Computed values

α-FeSi2/silicon(111) Schottky contact, with interfacial C; r2SCAN with HSE06 band edges (remark: this method failed its lab check); barrier height Φ_Bn 0.63 eV; barrier height Φ_Bp 0.49 eV
P42/nmc ZrO2(001) on Pnna GeAsSe(001); r2SCAN+rVV10; work per unit area to separate the interface into two free surfaces 0.47 J/m2; minimum interfacial distance 3.00 angstrom; dipole-induced potential shift at the interface 0.84 eV